r2SCAN+U predicts that AlV(BO3)2 (space group #148) has a density of 3.84 g/cm^3 and an energy relative to competing phases of 0 meV atom⁻¹.